TiAlCu3 (R3m)
functional: DFT-PBEsol
remark: doubtful: the cell and its end members may not have kept one structure
mixing enthalpy with respect to I4/m TiCu4 and I4/m TiAl4: -26.18 meV/atom